DFT results

Compound & System & Theory & E_vac − E_CBM [eV] & measured \\
\hline
NaCl-type barium monoselenide & (0 0 1) slab, thickness t = 16.7 Å & PBE+D3 & 2.30 & BaSe (cubic, Fm-3m): electron affinity 0.95 eV (298 K) \\